{"formula": "dissociative electron ionisation of isolated WO2(NH2) (products: WO2, NH2⁺, 2 e⁻)", "xc": "CCSD(T)//ωB97X-D3(BJ)", "remark": "not checked against measurements", "thermodynamic energy threshold E_thr at 0 K [eV]": 15.67}
{"formula": "gas-phase dissociative electron attachment e⁻ + MoO2(acac)2 → MoO(acac)2⁻ + O", "case": "acac: acetylacetonato", "xc": "ωB97M-V//ωB97X-D3(BJ)", "remark": "not checked against measurements; a ground state's spin is unsure", "thermodynamic energy threshold E_thr at 0 K [eV]": 4.71}
{"formula": "ion-pair production in the gas phase (e + FeI2(CO) → FeI(CO)⁺ + I⁻ + e)", "xc": "PBE0-D3(BJ)//ωB97X-D3(BJ)", "remark": "not checked against measurements", "thermodynamic energy threshold E_thr at 0 K [eV]": 7.40}
{"formula": "gas-phase dissociative ionization e⁻ + NsBu2 → CH3CH2CH(CH3)NC(CH3)CH2CH3⁺ + H + 2 e⁻", "case": "parent molecule: di-sec-butylaminyl radical", "xc": "ωB97M-V//ωB97X-D3(BJ)", "remark": "not checked against measurements", "thermodynamic energy threshold E_thr at 0 K [eV]": 9.19}
{"formula": "the gas-phase dissociative ionization e⁻ + SeH(NMe2) → Se(NMe2) + H⁺ + 2 e⁻", "xc": "B2GP-PLYP-D3(BJ)//ωB97X-D3(BJ)", "remark": "not checked against measurements", "thermodynamic energy threshold E_thr at 0 K [eV]": 16.19}
{"formula": "ion-pair production in the gas phase (e + MoF2Cl4 → MoFCl4⁺ + F⁻ + e)", "xc": "PBE0-D3(BJ)//ωB97X-D3(BJ)", "remark": "not checked against measurements", "thermodynamic energy threshold E_thr at 0 K [eV]": 8.88}
{"formula": "gas-phase dissociative ionization e⁻ + SiHMe3 → SiMe3⁺ + H + 2 e⁻", "xc": "CCSD(T)//ωB97X-D3(BJ)", "remark": "not checked against measurements", "thermodynamic energy threshold E_thr at 0 K [eV]": 10.27}
{"formula": "loss of H⁻ from TaH2Cl2 on gas-phase electron attachment to leave neutral TaHCl2", "xc": "PBE0-D3(BJ)//ωB97X-D3(BJ)", "remark": "not checked against measurements", "thermodynamic energy threshold E_thr at 0 K [eV]": 2.29}